DFT results

| Formula | Space group | Case | Theory | Result |
|---|---|---|---|---|
| hexagonal Ti-Cu-Ga compound Ti₆CuGa₂ (10-10) surface | P-62m, #189 | film 6.3 angstroms in thickness | vdW-DF3-opt2 | electronic density of states near the Fermi level (within about 0.2 eV) 1.574 states/eV per atom |
| Sc6Se5S | C2/m | (010) surface, 17.1 Å film | r2SCAN+D3(BJ) | electronic density of states near the Fermi level (within about 0.2 eV) 0.280 states/eV per atom |
| monoclinic Ba₄PoI₄ (001) surface | C2/m, #12 | film 10.4 angstroms in thickness | DFT-HSE06 | electronic density of states near the Fermi level (within about 0.2 eV) 0.404 states/eV per atom |
| hexagonal Mg-Rh compound Mg₂Rh (10-10) surface | P-62m, #189 | film 12.9 angstroms in thickness | DFT-HSE06 | electronic density of states near the Fermi level (within about 0.2 eV) 0.254 states/eV per atom |
| monoclinic strontium mononitride (110) surface | C2/m, #12 | film 9.0 angstroms in thickness | DFT (LDA) | electronic density of states near the Fermi level (within about 0.2 eV) 0.852 states/eV per atom |
| orthorhombic Ti-Ru compound Ti₃Ru (010) surface | Cmcm, #63 | film 17.7 angstroms in thickness | DFT-r2SCAN | electronic density of states near the Fermi level (within about 0.2 eV) 0.914 states/eV per atom |
| tetragonal titanium aluminum nitride (TiAl₃N₄) | I4/mmm, #139 | - | TM | electronic density of states near the Fermi level (within about 0.2 eV) 0.282 states/eV per atom |
| rhombohedral Ni-Ag-Cu compound NiAgCu₂ (11-20) surface | R3m, #160 | film 6.6 angstroms in thickness | HISS | electronic density of states near the Fermi level (within about 0.2 eV) 0.206 states/eV per atom; spin polarization near the Fermi level -3.42 %; maximum atom-resolved spin moment 1.004 μB |
| tetragonal gold copper germanide (Au₅Cu₄Ge) | P4/mmm, #123 | - | DFT-PBEsol | electronic density of states near the Fermi level (within about 0.2 eV) 0.293 states/eV per atom; elastic stiffness c11 155.5 GPa; elastic stiffness c12 144.1 GPa; elastic stiffness c13 151.9 GPa; elastic stiffness c33 150.7 GPa; elastic stiffness c44 44.34 GPa |
| tetragonal Ba-Sr-Ca compound Ba₂SrCa | P4mm, #99 | - | r2SCAN+D3(BJ)-ATM+SOC | electronic density of states near the Fermi level (within about 0.2 eV) 1.171 states/eV per atom; mean magnitude of the group velocity on the Fermi surface 2.178 10⁵ m/s |
| trigonal cobalt nickel silicide (Co₂NiSi₃) | P-3m1, #164 | (11-20) face, film 7.8 angstroms in thickness | r2SCAN+rVV10 | electronic density of states near the Fermi level (within about 0.2 eV) 0.628 states/eV per atom |
| tetragonal scandium iron silicide (ScFeSi) | P4/nmm, #129 | (100) face, film 11.7 angstroms in thickness | rMS-RPBEl | electronic density of states near the Fermi level (within about 0.2 eV) 0.745 states/eV per atom; spin polarization near the Fermi level -18.23 %; maximum atom-resolved spin moment 1.735 μB |